[r²SCAN] AlPd4La2Ge3 (P-4m2): 11 component of the elastic stiffness tensor in Voigt notation = 174 GPa, 12 component of the elastic stiffness tensor in Voigt notation = 68.7 GPa, 13 component of the elastic stiffness tensor in Voigt notation = 101 GPa, 33 component of the elastic stiffness tensor in Voigt notation = 158 GPa, 44 component of the elastic stiffness tensor in Voigt notation = 51.5 GPa, 66 component of the elastic stiffness tensor in Voigt notation = 22.9 GPa
[r²SCAN] FeRuP (Pnma): 44 component of the elastic stiffness tensor in Voigt notation = 115 GPa, 55 component of the elastic stiffness tensor in Voigt notation = 95.4 GPa, 66 component of the elastic stiffness tensor in Voigt notation = 105 GPa
[r²SCAN] CrMoTa6 (I4/mmm): 11 component of the elastic stiffness tensor in Voigt notation = 284 GPa, 12 component of the elastic stiffness tensor in Voigt notation = 145 GPa, 13 component of the elastic stiffness tensor in Voigt notation = 151 GPa, 33 component of the elastic stiffness tensor in Voigt notation = 292 GPa, 44 component of the elastic stiffness tensor in Voigt notation = 76.0 GPa, 66 component of the elastic stiffness tensor in Voigt notation = 71.3 GPa
[r²SCAN] Ga2Ca6O (P21/c): 44 component of the elastic stiffness tensor in Voigt notation = 28.7 GPa, 55 component of the elastic stiffness tensor in Voigt notation = 25.2 GPa, 66 component of the elastic stiffness tensor in Voigt notation = 13.2 GPa, 15 component of the elastic stiffness tensor in Voigt notation = -0.2 GPa, 25 component of the elastic stiffness tensor in Voigt notation = -2.7 GPa, 35 component of the elastic stiffness tensor in Voigt notation = 1.3 GPa
[r²SCAN] Sc2Zn2Al (P4/mbm): 11 component of the elastic stiffness tensor in Voigt notation = 151 GPa, 12 component of the elastic stiffness tensor in Voigt notation = 34.0 GPa, 13 component of the elastic stiffness tensor in Voigt notation = 79.3 GPa, 33 component of the elastic stiffness tensor in Voigt notation = 84.8 GPa, 44 component of the elastic stiffness tensor in Voigt notation = 75.8 GPa, 66 component of the elastic stiffness tensor in Voigt notation = 57.2 GPa
[r²SCAN+rVV10] PbLiKS2 (C2/m) (remark: elastically unstable): 44 component of the elastic stiffness tensor in Voigt notation = -0.5 GPa, 55 component of the elastic stiffness tensor in Voigt notation = 8.9 GPa, 66 component of the elastic stiffness tensor in Voigt notation = 0.0 GPa, 15 component of the elastic stiffness tensor in Voigt notation = -0.8 GPa, 25 component of the elastic stiffness tensor in Voigt notation = -7.1 GPa, 35 component of the elastic stiffness tensor in Voigt notation = -9.8 GPa
[r²SCAN] Ga2InY2 (P4/mbm): 11 component of the elastic stiffness tensor in Voigt notation = 126 GPa, 12 component of the elastic stiffness tensor in Voigt notation = 47.1 GPa, 13 component of the elastic stiffness tensor in Voigt notation = 48.4 GPa, 33 component of the elastic stiffness tensor in Voigt notation = 131 GPa, 44 component of the elastic stiffness tensor in Voigt notation = 67.8 GPa, 66 component of the elastic stiffness tensor in Voigt notation = 42.1 GPa
[r²SCAN] ZnRuSc2C (P4/mmm): 11 component of the elastic stiffness tensor in Voigt notation = 266 GPa, 12 component of the elastic stiffness tensor in Voigt notation = 24.7 GPa, 13 component of the elastic stiffness tensor in Voigt notation = 66.0 GPa, 33 component of the elastic stiffness tensor in Voigt notation = 455 GPa, 44 component of the elastic stiffness tensor in Voigt notation = 64.4 GPa, 66 component of the elastic stiffness tensor in Voigt notation = 45.8 GPa
[r²SCAN] NbHfBi3O9 (P21): 11 component of the elastic stiffness tensor in Voigt notation = 162 GPa, 12 component of the elastic stiffness tensor in Voigt notation = 27.9 GPa, 13 component of the elastic stiffness tensor in Voigt notation = 48.8 GPa, 22 component of the elastic stiffness tensor in Voigt notation = 149 GPa, 23 component of the elastic stiffness tensor in Voigt notation = 33.9 GPa, 33 component of the elastic stiffness tensor in Voigt notation = 111 GPa
[r²SCAN+rVV10] C14H12N2O6Zn (C2/c): 11 component of the elastic stiffness tensor in Voigt notation = 40.4 GPa, 12 component of the elastic stiffness tensor in Voigt notation = 34.2 GPa, 13 component of the elastic stiffness tensor in Voigt notation = 11.3 GPa, 22 component of the elastic stiffness tensor in Voigt notation = 49.5 GPa, 23 component of the elastic stiffness tensor in Voigt notation = 19.0 GPa, 33 component of the elastic stiffness tensor in Voigt notation = 53.9 GPa
[r²SCAN] PrCoAl4 (Pmma): 11 component of the elastic stiffness tensor in Voigt notation = 168 GPa, 12 component of the elastic stiffness tensor in Voigt notation = 66.0 GPa, 13 component of the elastic stiffness tensor in Voigt notation = 45.0 GPa, 22 component of the elastic stiffness tensor in Voigt notation = 197 GPa, 23 component of the elastic stiffness tensor in Voigt notation = 55.1 GPa, 33 component of the elastic stiffness tensor in Voigt notation = 167 GPa
[r²SCAN] Ca3Y2TaN6 (C2/m): 11 component of the elastic stiffness tensor in Voigt notation = 297 GPa, 12 component of the elastic stiffness tensor in Voigt notation = 88.1 GPa, 13 component of the elastic stiffness tensor in Voigt notation = 76.7 GPa, 22 component of the elastic stiffness tensor in Voigt notation = 294 GPa, 23 component of the elastic stiffness tensor in Voigt notation = 74.8 GPa, 33 component of the elastic stiffness tensor in Voigt notation = 275 GPa
[r²SCAN] Cu2Ni4Sr3P6 (Immm): 44 component of the elastic stiffness tensor in Voigt notation = 55.3 GPa, 55 component of the elastic stiffness tensor in Voigt notation = 37.9 GPa, 66 component of the elastic stiffness tensor in Voigt notation = 57.0 GPa
[r²SCAN] SrRh6SiBi3 (P-6m2): 11 component of the elastic stiffness tensor in Voigt notation = 208 GPa, 12 component of the elastic stiffness tensor in Voigt notation = 107 GPa, 13 component of the elastic stiffness tensor in Voigt notation = 107 GPa, 33 component of the elastic stiffness tensor in Voigt notation = 202 GPa, 44 component of the elastic stiffness tensor in Voigt notation = 69.9 GPa
[r²SCAN+rVV10] ZnS2O6Cl2 (P-3): 11 component of the elastic stiffness tensor in Voigt notation = 41.6 GPa, 12 component of the elastic stiffness tensor in Voigt notation = 2.8 GPa, 13 component of the elastic stiffness tensor in Voigt notation = 4.6 GPa, 33 component of the elastic stiffness tensor in Voigt notation = 18.7 GPa, 44 component of the elastic stiffness tensor in Voigt notation = 5.8 GPa, 14 component of the elastic stiffness tensor in Voigt notation = -1.6 GPa
[r²SCAN] CrMo8 (I4/mmm): 11 component of the elastic stiffness tensor in Voigt notation = 468 GPa, 12 component of the elastic stiffness tensor in Voigt notation = 133 GPa, 13 component of the elastic stiffness tensor in Voigt notation = 134 GPa, 33 component of the elastic stiffness tensor in Voigt notation = 467 GPa, 44 component of the elastic stiffness tensor in Voigt notation = 102 GPa, 66 component of the elastic stiffness tensor in Voigt notation = 99.2 GPa
[r²SCAN] W2Nb3Ta8 (P-1): 24 component of the elastic stiffness tensor in Voigt notation = 0.8 GPa, 25 component of the elastic stiffness tensor in Voigt notation = -2.1 GPa, 26 component of the elastic stiffness tensor in Voigt notation = 1.9 GPa, 34 component of the elastic stiffness tensor in Voigt notation = 4.5 GPa, 35 component of the elastic stiffness tensor in Voigt notation = -2.2 GPa, 36 component of the elastic stiffness tensor in Voigt notation = 4.0 GPa
[r²SCAN] MoV5Ge2 (P-4m2): 11 component of the elastic stiffness tensor in Voigt notation = 361 GPa, 12 component of the elastic stiffness tensor in Voigt notation = 125 GPa, 13 component of the elastic stiffness tensor in Voigt notation = 133 GPa, 33 component of the elastic stiffness tensor in Voigt notation = 367 GPa, 44 component of the elastic stiffness tensor in Voigt notation = 83.9 GPa, 66 component of the elastic stiffness tensor in Voigt notation = 77.8 GPa
[r²SCAN] Pt6Rh2Ru (C2/m): 44 component of the elastic stiffness tensor in Voigt notation = 124 GPa, 55 component of the elastic stiffness tensor in Voigt notation = 93.7 GPa, 66 component of the elastic stiffness tensor in Voigt notation = 116 GPa, 15 component of the elastic stiffness tensor in Voigt notation = 20.4 GPa, 25 component of the elastic stiffness tensor in Voigt notation = -0.1 GPa, 35 component of the elastic stiffness tensor in Voigt notation = -23.2 GPa
[r²SCAN+rVV10] Bi2SrSe4 (Cmcm): 11 component of the elastic stiffness tensor in Voigt notation = 97.9 GPa, 12 component of the elastic stiffness tensor in Voigt notation = 39.8 GPa, 13 component of the elastic stiffness tensor in Voigt notation = 32.0 GPa, 22 component of the elastic stiffness tensor in Voigt notation = 76.3 GPa, 23 component of the elastic stiffness tensor in Voigt notation = 44.1 GPa, 33 component of the elastic stiffness tensor in Voigt notation = 80.5 GPa
[r²SCAN] GaMg2BaGe (I4mm): 11 component of the elastic stiffness tensor in Voigt notation = 88.2 GPa, 12 component of the elastic stiffness tensor in Voigt notation = 25.5 GPa, 13 component of the elastic stiffness tensor in Voigt notation = 26.3 GPa, 33 component of the elastic stiffness tensor in Voigt notation = 76.5 GPa, 44 component of the elastic stiffness tensor in Voigt notation = 47.2 GPa, 66 component of the elastic stiffness tensor in Voigt notation = 35.5 GPa
[r²SCAN+U+rVV10] Bi2FeO(SeO3)2Cl3 (P21/m): 11 component of the elastic stiffness tensor in Voigt notation = 67.9 GPa, 12 component of the elastic stiffness tensor in Voigt notation = 25.3 GPa, 13 component of the elastic stiffness tensor in Voigt notation = 35.5 GPa, 22 component of the elastic stiffness tensor in Voigt notation = 149 GPa, 23 component of the elastic stiffness tensor in Voigt notation = 33.6 GPa, 33 component of the elastic stiffness tensor in Voigt notation = 59.0 GPa
[r²SCAN] TbHg3 (P63/mmc): 11 component of the elastic stiffness tensor in Voigt notation = 91.8 GPa, 12 component of the elastic stiffness tensor in Voigt notation = 62.6 GPa, 13 component of the elastic stiffness tensor in Voigt notation = 52.5 GPa, 33 component of the elastic stiffness tensor in Voigt notation = 120 GPa, 44 component of the elastic stiffness tensor in Voigt notation = 21.0 GPa
[r²SCAN] ordered Ga0.25Al0.75 (Pmmm): 11 component of the elastic stiffness tensor in Voigt notation = 123 GPa, 12 component of the elastic stiffness tensor in Voigt notation = 70.2 GPa, 13 component of the elastic stiffness tensor in Voigt notation = 56.4 GPa, 22 component of the elastic stiffness tensor in Voigt notation = 106 GPa, 23 component of the elastic stiffness tensor in Voigt notation = 72.8 GPa, 33 component of the elastic stiffness tensor in Voigt notation = 121 GPa
[r²SCAN+U+rVV10] C2H10MoN2O10S2 (C2/c): 44 component of the elastic stiffness tensor in Voigt notation = 15.2 GPa, 55 component of the elastic stiffness tensor in Voigt notation = 20.8 GPa, 66 component of the elastic stiffness tensor in Voigt notation = 10.5 GPa, 15 component of the elastic stiffness tensor in Voigt notation = -5.6 GPa, 25 component of the elastic stiffness tensor in Voigt notation = 3.4 GPa, 35 component of the elastic stiffness tensor in Voigt notation = -1.4 GPa
[r²SCAN] Cu2Ni2Ca3P4 (P-3m1): 11 component of the elastic stiffness tensor in Voigt notation = 186 GPa, 12 component of the elastic stiffness tensor in Voigt notation = 69.2 GPa, 13 component of the elastic stiffness tensor in Voigt notation = 43.3 GPa, 33 component of the elastic stiffness tensor in Voigt notation = 142 GPa, 44 component of the elastic stiffness tensor in Voigt notation = 51.0 GPa, 14 component of the elastic stiffness tensor in Voigt notation = 4.9 GPa
[r²SCAN] Pt6Pd5Hf (P2/m): 46 component of the elastic stiffness tensor in Voigt notation = -22.0 GPa
[r²SCAN] Ni2La3Si2 (Immm): 11 component of the elastic stiffness tensor in Voigt notation = 115 GPa, 12 component of the elastic stiffness tensor in Voigt notation = 40.7 GPa, 13 component of the elastic stiffness tensor in Voigt notation = 49.3 GPa, 22 component of the elastic stiffness tensor in Voigt notation = 119 GPa, 23 component of the elastic stiffness tensor in Voigt notation = 55.9 GPa, 33 component of the elastic stiffness tensor in Voigt notation = 96.9 GPa
[r²SCAN+rVV10] In3LaTe4 (R-3m): 11 component of the elastic stiffness tensor in Voigt notation = 53.9 GPa, 12 component of the elastic stiffness tensor in Voigt notation = 24.3 GPa, 13 component of the elastic stiffness tensor in Voigt notation = 30.2 GPa, 33 component of the elastic stiffness tensor in Voigt notation = 46.5 GPa, 44 component of the elastic stiffness tensor in Voigt notation = 18.1 GPa, 14 component of the elastic stiffness tensor in Voigt notation = -5.7 GPa
[r²SCAN+rVV10] AlAgP2Se6 (C2): 44 component of the elastic stiffness tensor in Voigt notation = 7.0 GPa, 55 component of the elastic stiffness tensor in Voigt notation = 7.2 GPa, 66 component of the elastic stiffness tensor in Voigt notation = 30.9 GPa, 15 component of the elastic stiffness tensor in Voigt notation = 0.7 GPa, 25 component of the elastic stiffness tensor in Voigt notation = -1.1 GPa, 35 component of the elastic stiffness tensor in Voigt notation = -0.2 GPa
[r²SCAN] Zn4CuBa (C2/m): 46 component of the elastic stiffness tensor in Voigt notation = -5.8 GPa
[r²SCAN] RuZrSc3 (C2/m): 11 component of the elastic stiffness tensor in Voigt notation = 107 GPa, 12 component of the elastic stiffness tensor in Voigt notation = 47.1 GPa, 13 component of the elastic stiffness tensor in Voigt notation = 46.3 GPa, 22 component of the elastic stiffness tensor in Voigt notation = 176 GPa, 23 component of the elastic stiffness tensor in Voigt notation = 55.3 GPa, 33 component of the elastic stiffness tensor in Voigt notation = 146 GPa